Calculated properties

| Crystal | Symmetry | Case | Method | Remark | Result |
|---|---|---|---|---|---|
| Ta<sub>2</sub>O<sub>5</sub> in non-crystalline form | - | reaction Ta-O + H2O → Ta-OH + H-O of one molecule with one Ta-O bond, lowest value found among bonds of this type | rev-vdW-DF2 on r2SCAN+rVV10 geometries | barely checked against measurements; a learned potential made the glass; probably about 0.2 eV too low, to judge by coupled cluster on molecules; the search is unsure in glasses with a metal; the attacked bond doesn't fully break | transition-state energy (relative to the free gas and the empty glass) -0.31 eV |
| diamond cubic Si | Fd-3m, No. 227 | pair made of substitutional Ge and substitutional N, charge 0, spin 1/2, about C3v symmetry, nucleus: Si with 4 Si at 2.35 Å, 3.77 Å from the atom with the most spin, mean of 3 alike | HSE06 | sensitive to the k-mesh; the isotropic part lacks core polarization | principal ²⁹Si hyperfine value (smallest in size) -25.8 MHz; principal ²⁹Si hyperfine value (middle in size) -27.2 MHz; principal ²⁹Si hyperfine value (largest in size) -37.8 MHz |
| Ag at the Σ5 (210)[001] symmetric tilt grain boundary in fcc Ir | - | substituting for Ir, 3.03 solute atoms per nm² | PBEsol + spin-orbit coupling + Landauer transport | the same calculation in r2SCAN missed its lab check on pure metals' clean boundaries; may not be converged | specific resistance added to the clean boundary's 0.142 fΩ m²; specific resistance 0.638 fΩ m²; mean electron reflection probability 55.5 %; Landauer conductance per area 0.8699 ×10¹⁵ S/m² |
| the reaction CH3NH* → CH3N* + H* on Mo/N-terminated β-Mo2N(001) | - | - | RPBE//rev-vdW-DF2 | - | activation barrier from the adsorbed reactant 1.25 eV |
| oxygen vacancy near the HfO<sub>2</sub>/Si(001) interface | - | 6.5 Å into the amorphous HfO2 from interface 1, the upper (001) face of Si against HfO2, at a site bonded to 3 Hf, Fermi level at the VBM of Si, against O2 molecules | HSE06 | one site in one model; not checked against measurements | formation energy (charge +1) 4.57 eV; formation energy (charge 0) 5.94 eV |
| amorphous Al2O3 with 7.2 OH per nm² | - | reaction O-[C2H6ClSi]* + MoCl5 → O-MoCl4* + [C2H6ClSi]Cl at a full inhibitor layer of dichlorodimethylsilane (bound by SiMe2Cl2 + H* → SiC2H6Cl* + HCl; 3.6 per nm²), 1.11 nm² cell, gas at 10 Pa | transition-state theory on rev-vdW-DF2//r2SCAN+rVV10 | not checked against measurements; from a constrained structure, not a true saddle; one patch of a glass that a learned potential made; the final products' energy is unknown; the slab has a lower form; with estimated vibrations | log10 of the net rate per site in s⁻¹, ignoring competing reactions (250 °C) -31.3; log10 of the net rate per site in s⁻¹, ignoring competing reactions (400 °C) -24.8; log10 of the net rate per site in s⁻¹, ignoring competing reactions (550 °C) -20.7 |
| gaseous Mo(Me-amd) | - | name: (N,N'-dimethylacetamidinato)molybdenum | B2GP-PLYP-D3(BJ)//ωB97X-D3(BJ) | not checked against measurements; spin-contaminated | vertical electron affinity 0.14 eV |
| gas-phase reaction AlCl → Al + Cl | - | - | a collision-limit estimate on ωB97M(2)//PBE0-D3(BJ) with Lindemann falloff | not checked against measurements | log10 of an upper bound on the rate constant in s⁻¹ (300 °C, in 100 Pa of N2) -39.1 |